Computed values

[DFT-PBE] YGa2 (10-11) (space group P6/mmm): electron work function = 4.05 eV
[r²SCAN+rVV10] LiRu2Al3 (110) (space group Cmmm): electron work function = 2.34 eV
[DFT-PBE] CsPt2 (space group Fd-3m), (100) surface: electron work function = 2.82 eV
[DFT-PBE] Ni2ZrSn (110) (space group Fm-3m), spin-paired calculation: electron work function = 4.03 eV
[r²SCAN+rVV10] rock-salt ScBi (100) (space group Fm-3m): electron work function = 4.18 eV
[r²SCAN+rVV10] half-Heusler YbPtBi (110): electron work function = 3.82 eV
[r²SCAN+rVV10] fcc ScH2 (111): electron work function = 3.41 eV
[DFT-PBE] Th3Si2 (100) (space group P4/mbm): electron work function = 2.97 eV
[DFT-PBE] VMn (102) (space group P4/nmm), spin-paired calculation: electron work function = 4.78 eV
[DFT-r2SCAN] LiBa3Pd6Ag2 (0001) (space group R-3m): electron work function = 2.18 eV
[DFT-PBE] hcp Tc (0001) (space group P6_3/mmc): electron work function = 4.66 eV [expt.: Tc (P63/mmc): work function 4.58 eV (polycrystal)]
[DFT-r2SCAN] RaBaPd2P2 (100) (space group P2_1): electron work function = 2.54 eV
[DFT-PBE] Cu2As (space group P4/nmm), (001) surface: electron work function = 4.74 eV
[DFT-PBE] B2 HfPt (100) (space group Pm-3m): electron work function = 4.54 eV
[r²SCAN+rVV10] BaNiPb3 (100) (space group I4mm), spin-paired calculation: electron work function = 3.54 eV
[r²SCAN+rVV10] Th2Mo (space group I4/mcm), (211) surface: electron work function = 3.39 eV